## Ga2Ir (space group P-62m)
SevenNet-l3i5 (machine-learned potential) results
ΔE_f: -0.4 eV/atom